r2SCAN with HSE06's shift predicts that Ge–Sb–Te–Se glass (29 at.% Ge, 37 at.% Sb, 27 at.% Te and 7 at.% Se) (remark: a learned potential made the glass; this method failed a lab check: Tauc gap, between like materials) has a calculated band gap energy by the Tauc method of 0.335 eV. r2SCAN with HSE06's shift gives amorphous Hf55Si34Al11 oxynitride with 50% N (remark: a learned potential made the glass) a calculated band gap energy by the Tauc method of 3.67 eV and a refractive index at 633 nm of 2.190.